First-principles data

Within HSE06 on r²SCAN geometries, an O atom (bonded to 1 In, 1 Ga and 2 Zn; 3.38 Å from the defect) at an O vacancy (charge +2; the missing O was bonded to 2 In, 1 Ga and 1 Zn; nearest metals In at 2.3 Å, Zn at 2.4 Å, In at 2.5 Å, Ga at 2.8 Å and Zn at 3.3 Å) in am-InGaZnO4 (remark: such values missed their lab check; a learned potential made the glass) is found to have a ¹⁷O quadrupolar coupling constant C_Q of 3.07 MHz.